First-principles data

Formula & Space group & Theory & Result \\
\hline
CaGa2S4 & Cccm, #66 & r²SCAN & elastic constant (C11) 138 GPa; elastic constant (C12) 20.6 GPa; elastic constant (C13) 21.0 GPa; elastic constant (C22) 70.5 GPa; elastic constant (C23) 19.9 GPa; elastic constant (C33) 76.1 GPa \\
KRhF6 & R-3, #148 & r²SCAN & elastic constant (C11) 38.3 GPa; elastic constant (C12) 14.2 GPa; elastic constant (C13) 9.1 GPa; elastic constant (C33) 41.6 GPa; elastic constant (C44) 8.1 GPa; elastic constant (C14) 1.2 GPa \\